PtIrGeSi3 in Cm by r2SCAN => density of states within about 0.4 eV of the Fermi energy 0.207 states/eV per atom
Ti4CuSi4 in C2/m by MACE-MPA-0 (machine-learned potential) => compression modulus 148 GPa
Cs2Pt3Se4 in Fmmm by HSE06 => calculated largest gap near E_F 2.272 eV, calculated electronic gap between occupied and empty levels 2.272 eV
Y2ZnGa3 in P3m1 by PET-MAD-S 1.6 (machine-learned potential) => cell volume per atom 20 Å³ per atom
Hf5Zr2C3N4 in Cm, selenium on the nitrogen site (site 3 of 4), 1 in 12 by HISS => density of states within about 0.4 eV of the Fermi energy 0.199 states/eV per atom
MgZn5STe3Se2 in Pm by r2SCAN => CBM effective mass 0.15 mₑ
KRhF6 in R-3m by HSE06 => calculated energy band gap 1.9 eV
C15 ThOs2, neutral vacancy on the osmium sublattice, 24-atom cell by PBEsol => density of states within about 0.4 eV of the Fermi energy 1.011 states/eV per atom
RhGaO4(100) in I41md, 9.5 Å film by OFR2 (remark: doubtful: it includes the strain energy of another functional's geometry) => surface energy σ 1.2 J/m^2
HRhS2, phosphorus on the sulfur site (4-fold site) in a sheet, 1 in 16 by HSE06 (remark: doubtful) => calculated largest gap near E_F 1.016 eV
ordered In0.125Ga0.25Al0.625N in C222, neutral aluminum-on-gallium antisite, 32-atom cell by N12 => median optical transition energy 7.771 eV
ordered W0.5Mo0.5STe, atomically thin sheet by rev-vdW-DF2 => calculated largest gap near E_F 1.059 eV, calculated electronic gap between occupied and empty levels 1.059 eV
SrLa2(10-10) in P-3m1, 13.1 Å film by r2SCAN+SOC => density of states within about 0.2 eV of the Fermi energy 1.616 states/eV per atom
ordered In0.875Al0.125Sb in Amm2, neutral aluminum-on-antimony antisite (site 4 of 4), 32-atom cell, from the pure elements by r2SCAN => formation energy E_f 2.0 eV
Li2TlCl3 in Immm by PET-OMat-S (machine-learned potential) => compression modulus 24 GPa
TlAgMnSnBr6 in R3 by MS0 => cell volume per atom 31 Å³ per atom
Ti4V3C3N4 in R3m, tin on the titanium site (site 1 of 4), 25% Sn by r2SCAN => density of states within about 0.4 eV of the Fermi energy 0.447 states/eV per atom
Ru(0001) in R-3m, 10.7 Å film by OFR2 => density of states within about 0.2 eV of the Fermi energy 1.073 states/eV per atom
Sr2IrPt3Ga4 in C222 by PBEsol => density of states within about 0.4 eV of the Fermi energy 0.425 states/eV per atom
BaMg2AgGe in I4mm, neutral germanium-on-silver antisite, 25-atom cell, from the pure elements by HSE06 (remark: doubtful: it includes the strain energy of another functional's geometry) => formation energy E_f -0.8 eV
Ru3RhAl4(100) in I4/mmm, 6.3 Å film by LDA => WF 4.9 eV
Ta2W in Cmcm by PBEsol => calculated energy band gap 0.0 eV
PtCu6 in R-3m by r2SCAN => lattice parameter along the a axis 4.085 Å, unit cell dimension c 17.61 Å
V4Se7S in P3m1 by r2SCAN+D3(BJ) => magnetic moment per atom 0.4 μB per atom